Simulation summary

crystal; case; theory; remark; result
amorphous HfO2 with 6.7×10¹⁴ OH/cm²; "reaction O-H* + HfCl4 → O-HfCl3* + HCl at a full inhibitor layer of butyltrihydroxysilane (bound by Si(nBu)(OH)3 + OH* → SiC4H11O3* + H2O; 4.2 per nm²), less one molecule per cell,, at a gas pressure of 10 Pa, in a 1.19 nm² simulation cell"; transition-state theory on rev-vdW-DF2//r2SCAN+rVV10; "not checked against measurements; from a constrained structure, not a true saddle; one patch of a glass that a learned potential made; the reference layer relaxed to a lower form; with estimated vibrations"; "Arrhenius activation energy referenced to the adsorbed state at 250 °C 1.30 eV; log10(k/s⁻¹) from the adsorbed state at 250 °C -0.3; lg of the reactive collision probability at the surface at 250 °C -4.4"
amorphous SiO2 with 4.1×10¹⁴ OH/cm²; "reaction O-H* + GaCl3 → O-GaCl2* + HCl at a full inhibitor layer of (dimethylamino)trimethylsilane (bound by SiMe3(NMe2) + H* → SiC3H9* + C2H7N; 2.8 per nm²), less one molecule per cell,, slab cell with a surface area of 1.45 nm²"; optB88-vdW//r2SCAN+rVV10; "not checked against measurements; one patch of a glass that a learned potential made; the slab has a lower form"; "energy of the transition state with respect to the separated reactants -0.22 eV; surface reaction barrier starting from the adsorbed state 0.83 eV; ETS(inhibited) − ETS(uninhibited), each at its best site 0.23 eV; E(adsorbed products) − E(separated reactants) -0.60 eV; ΔEr for non-interacting reactants going to non-interacting products -0.12 eV"
clean (110) facet of Mo; "reaction HfCp2Me2 → C12H15Hf* + H* (by C-H scission; HfCp2Me2 = bis(cyclopentadienyl)dimethylhafnium), slab cell with a surface area of 1.12 nm²"; rev-vdW-DF2//r2SCAN+rVV10; "r2SCAN+rVV10 missed its lab check on barriers; a lower path may exist; other bonds change too; the adsorbed molecule has a nearly broken bond; the saddle may be that of another motion"; surface reaction barrier starting from the adsorbed state 0.99 eV
TiN(111), with a full layer of NH in the places of the next N; reaction N-H* + Ru(dmbd)(CO)3 → N-Ru(CO)3(dmbd·H)* (Ru(dmbd)(CO)3 = tricarbonyl(2,3-dimethylbutadiene)ruthenium), 0.93 nm² cell; r2SCAN+rVV10; "not checked against measurements; the path was followed in a higher electronic state"; energy change from isolated reactants to adsorbed products, surface annealed 0.53 eV
bare Ru(0001); "reaction RuO4 → RuO3* + O* at a full inhibitor layer of 1-hexyne (bound by BuCCH → C6H9* + ½ H2; 6.3 per nm²), 1.57 nm² cell"; optB88-vdW//r2SCAN+rVV10; "not checked against measurements; a higher saddle may lie on the way; the top may be a constrained point on the way into the layer; the top of the way in, as none of the reaction's own was located"; "energy of the transition state with respect to the separated reactants 1.98 eV; ETS(inhibited) − ETS(uninhibited), each at its best site 6.54 eV"
clean (110) facet of W; "reaction [C6H5N]H* + Ta(NMe2)5 → [C6H5N]Ta(NMe2)4* + HNMe2 (Ta(NMe2)5 = pentakis(dimethylamido)tantalum) at a full inhibitor layer of aniline (bound by aniline → C6H6N* + ½ H2; 2.7 per nm²), at a gas pressure of 10 Pa, in a 1.48 nm² simulation cell"; transition-state theory on rev-vdW-DF2//r2SCAN+rVV10; "not checked against measurements; with estimated vibrations"; "log10 of net reaction events per site per second at 150 °C, disregarding competing reactions -17.8; log10 of net reaction events per site per second at 250 °C, disregarding competing reactions -15.6; log10 of net reaction events per site per second at 350 °C, disregarding competing reactions -14.1"
bare W-terminated (0001) surface of WC; "reaction Ru(EtCp)2 → C14H17Ru* + H* (by C-H scission; Ru(EtCp)2 = bis(ethylcyclopentadienyl)ruthenium) at a full inhibitor layer of (dimethylamino)trimethylsilane (bound by SiMe3(NMe2) → SiC4H12N* + CH3*; 1.1 per nm²), slab cell with a surface area of 0.88 nm²"; rev-vdW-DF2//r2SCAN+rVV10; "not checked against measurements; an unconfirmed saddle"; "energy of the transition state with respect to the separated reactants -0.08 eV; ETS(inhibited) − ETS(uninhibited), each at its best site 2.39 eV"
amorphous Si3N4 with 4.3 NH2 and 4.3 NH per nm², carrying the product of N-H* + MoO2(acac)2 → N-MoO2(acac)* + Hacac; H2 adsorbed, slab cell with a surface area of 2.33 nm²; transition-state theory on ωB97M-V//r2SCAN+rVV10; "not checked against measurements; one patch of a glass that a learned potential made; the precursor's own reaction is doubtful; the reference surface relaxed to a lower form; the slab has a lower form"; "log10[k_des,mol (s⁻¹)] at 150 °C 12.6; log10[k_des,mol (s⁻¹)] at 250 °C 12.6; log10[k_des,mol (s⁻¹)] at 350 °C 12.5; log10[k_des,mol (s⁻¹)] at 450 °C 12.5"
bare Cu(111); "HfCl4 adsorbed on a full inhibitor layer of phenol (bound by phenol → C6H5O* + ½ H2; 4.7 per nm²), less one molecule per cell,, 1.48 nm² cell"; transition-state theory on rev-vdW-DF2//r2SCAN+rVV10; "not checked against measurements; the inhibitors move aside, over an unknown barrier; with estimated vibrations"; log10[k_des,mol (s⁻¹)] at 150 °C 12.3
wurtzite CoO(0001) with 5.7 bridging OH per nm² (a model of cobalt's native oxide); "reaction Ru(tmm)(CO)3 → C7H5O3Ru* + H* (by C-H scission, and then H2O leaves to the gas; Ru(tmm)(CO)3 = tricarbonyl(trimethylenemethane)ruthenium) at a full inhibitor layer of butylphosphonic acid (bound by BuPO3H2 → PC4H10O3* + H*; 2.8 per nm²), 1.40 nm² cell"; optB88-vdW//r2SCAN+rVV10; "not checked against measurements; from a constrained structure, not a true saddle; the highest top is that of the by-product's leaving; this method nearly closes the oxide's gap"; "energy of the transition state with respect to the separated reactants 2.12 eV; surface reaction barrier starting from the adsorbed state 2.97 eV; energy of an earlier top, at which the bonds change (relative to the separated reactants) 1.53 eV"
clean (111) facet of Pt; "reaction [C4H9O3P]H* + Hf(NMe2)4 → [C4H9O3P]Hf(NMe2)3* + HNMe2 (Hf(NMe2)4 = tetrakis(dimethylamido)hafnium) at a full inhibitor layer of butylphosphonic acid (bound by BuPO3H2 → PC4H10O3* + ½ H2; 4.8 per nm²), at a gas pressure of 10 Pa, in a 1.67 nm² simulation cell"; transition-state theory on optB88-vdW//r2SCAN+rVV10; "not checked against measurements; a chelated product may be lower; an upper limit; with estimated vibrations"; "Arrhenius activation energy of the gaseous product's desorption step, 250 °C 0.74 eV; 250 °C desorption rate constant of the gaseous product, as log10(k/s⁻¹) 10.3"